Simulation summary

crystal, symmetry, case, measured, method, computed energy gap [eV]
orthorhombic MgCd2Se2S, #36, start: r²SCAN, -, GW (G0W0@r²SCAN), 2.9
L21 LaCu2In, -, non-spin-polarized, -, DFT (r2SCAN), 0.0
BaLa2O4, Pnma, -, -, G0W0 with spin-orbit coupling, 5.0
BaHI, P4/nmm, -, -, hybrid DFT (HSE06), 3.6
trigonal Ca7Cu16SnS16, #164, -, -, r²SCANh, 2.2
rhombohedral Ca3Nb2O8, #166, -, -, DFT (r2SCAN), 4.7
Sr2AlNbO6, Fm-3m, -, -, G0W0 with spin-orbit coupling, 5.1
1T-ZrS2, -, -, band gap 1.82 eV, hybrid DFT (HSE06), 1.8